Simulation summary

crystal  case  theory  remark  l = 0 component of the spin population in the atom's PAW augmentation sphere [electrons]  p component of the local spin magnetization in the PAW sphere [electrons]  d-orbital spin population in the atom's PAW sphere [electrons]
amorphous Ga-Zn-O with Ga:Zn = 1:5  Ga atom (neighbours O at 1.88, 1.88 and 1.91 Å; H at 2.15 Å; nearest metal Zn at 2.86 Å; 1.57 Å from the defect) with the most spin in its sphere at an O vacancy holding one H (charge 0; as H on metal; the missing O was bonded to 1 Ga and 2 Zn; nearest metals Ga at 1.6 Å, Zn at 1.9 Å, Zn at 1.9 Å, Zn at 2.9 Å and Ga at 3.2 Å)  LAK on r2SCAN geometries  a learned potential made the glass; it may ionize in a larger cell; this form is never the stable one in HSE06  0.093  0.077  0.004